{"formula": "Mo3Ru2Ni", "sg": "P-6m2", "xc": "MACE-MPA-0 (machine-learned potential)", "lowest optical phonon at the zone centre (negative if imaginary) [cm⁻¹]": 56.84}
{"formula": "TiV2Mn", "sg": "Immm", "xc": "r2SCAN", "lowest optical phonon at the zone centre (negative if imaginary) [cm⁻¹]": 194.7}
{"formula": "Au6Cu3Ga2", "sg": "P-1", "xc": "PBEsol", "lowest optical phonon at the zone centre (negative if imaginary) [cm⁻¹]": 25.49}
{"formula": "FrNa2Bi", "sg": "Pmmn", "xc": "PBEsol", "lowest optical phonon at the zone centre (negative if imaginary) [cm⁻¹]": 28.67}